Within r2SCAN+rVV10, GeNb₇S₁₆ in P-1, triclinic (remark: the magnetic order is undecided) is found to have a magnetization M of 0.00 Bohr magnetons per atom.
Within DFT-r2SCAN, Li₇MgCd₄GaGe₃O₁₆ in P1, triclinic is found to have a ΔHf of -1.97 eV/atom.